When an interstitial oxygen atom (O_i) in MoP (molybdenum monophosphide) (P-6m2) (most stable position, O coordination: 3 Mo + 6 P) is calculated with r2SCAN, the d_min(O-Mo) is 2.01 angstrom, the d_min(O-P) is 2.56 angstrom and the O offset from the nearest ideal Mo position is 1.87 angstrom.